{"formula": "BaSrFe2O6", "sg": "P4/mmm", "case": "[001], [100] shear strain component = +6.75%", "xc": "vdW-DF", "net magnetization [μB per atom]": 0.72}
{"formula": "PrMnSi", "sg": "P4/nmm", "xc": "r2SCAN+SOC", "remark": "4f moments left out", "net magnetization [μB per atom]": 0.61}
{"formula": "MnS2", "sg": "Fmm2", "xc": "LDA (VWN)", "net magnetization [μB per atom]": 0.42}
{"formula": "MnFe5PtCo", "sg": "Amm2", "xc": "PBEsol+SOC", "net magnetization [μB per atom]": 2.23}
{"formula": "Tm2O2Se", "sg": "P-3m1", "xc": "HSEsol", "net magnetization [μB per atom]": 0.80}
{"formula": "HfCo5", "sg": "F-43m", "xc": "optB86b-vdW", "net magnetization [μB per atom]": 1.07}
{"formula": "MnCu2Ga", "sg": "F-43m", "xc": "rSCAN", "net magnetization [μB per atom]": 0.92}
{"formula": "Sr2Ca2Cr3O10", "sg": "I4/mmm", "xc": "PBE+U", "net magnetization [μB per atom]": 0.35}
{"formula": "Li14MnCuO9", "sg": "P3", "case": "+2% biaxial strain in the (0001) plane", "xc": "PBEsol", "net magnetization [μB per atom]": 0.16}
{"formula": "Ta5VPt2", "sg": "P-4m2", "case": "opposite spins on successive (110) layers", "xc": "PBEsol", "net magnetization [μB per atom]": 0.00}
{"formula": "In3TiSn2O6", "sg": "C2/m", "case": "C2/m atomic arrangement with 67% mixed pairs", "xc": "BEEF-vdW", "net magnetization [μB per atom]": 0.08}
{"formula": "RhCo3Ni2Ga6", "sg": "I4/mmm", "case": "biaxially strained by +3% in the (110) plane", "xc": "r2SCAN", "net magnetization [μB per atom]": 0.28}
{"formula": "FeCuSi", "sg": "Cmcm", "xc": "GAM", "net magnetization [μB per atom]": 0.00}
{"formula": "CoPtBr6", "sg": "C2/m", "case": "FM state", "xc": "r2SCAN+rVV10", "net magnetization [μB per atom]": 0.38}
{"formula": "NbCo3Ni2", "sg": "P4/mmm", "xc": "PBEsol", "net magnetization [μB per atom]": 0.89}
{"formula": "Ti2AuAg", "sg": "Pmm2", "xc": "PBEsol", "net magnetization [μB per atom]": 0.29}